Computed values

When YSc2InN in P4/mmm (uniaxial strain ∥ [110]: -0.75%) is calculated with LDA, the volume per atom is 18 Å³ per atom.
We ran SG4 on NbTi5C6 in P-3m1 and found that its volume per atom is 10 Å³ per atom.